Formula	System	Method	Remark	Energy difference ΔE relative to the rutile structure [meV per formula unit]
La-doped anatase TiO2 with 2 La on the Ti sublattice and 2 Li at interstitial sites per 8 f.u.	lowest-energy configuration found, zero stress	LDA	the same calculation in r2SCAN+rVV10 missed its lab check; the anatase cell is partly reconstructed; these methods wrongly put other TiO2 phases below rutile	-186.5